Pb4SnSe2Te3 (I4mm, no. 107), (100) surface, film 8.9 angstroms in thickness by HSEsol -> electron affinity 3.8 eV
cadmium oxide (I4/mcm, no. 140), (100) surface, film 7.6 angstroms in thickness by GGA-PBEsol -> electron affinity 4.9 eV
CuB2C8N8 (C2/m), sheet, 1 layer by HSEsol -> electron affinity 6.1 eV
MgCdZn4O6, (100) film, ~13 Å slab cut parallel to {001} of the tetragonal parent structure, with Sn occupying the outermost Zn sites by r²SCAN -> electron affinity 3.9 eV
BaSrSi (F-43m, no. 216), (110) surface, film 5.5 angstroms in thickness by r2SCAN+SOC -> electron affinity 2.1 eV
VRuO3 (P-1), (010) surface, 8.5 Å film by HSE (remark: doubtful: the run may have ended in a false, metastable or unconverged electronic or spin state) -> electron affinity 4.1 eV
MgZn2S2Te (Imm2, no. 44), (100) surface, film 10.0 angstroms in thickness by GGA-PBEsol -> electron affinity 3.6 eV
silver indium telluride (Pna2_1, no. 33), (010) surface, film 13.6 angstroms in thickness by DFT-LDA -> electron affinity 4.5 eV
ScSiTe3 (P-31m, no. 162), sheet, thickness 1 layer by r2SCAN+rVV10 -> electron affinity 4.7 eV
ZnAs2 (P43212), (100) surface, 8.0 Å film by r²SCAN -> electron affinity 4.4 eV
CdI2-type VBr2 (P-3m1), sheet, 1 layer by HISS (remark: not the ground state) -> electron affinity 2.1 eV
In2Ga4Te5Se, neutral missing tellurium atom (v_Te) (site 5 of 5) in a sheet, supercell size: 36 atoms by HSEsol -> electron affinity 3.7 eV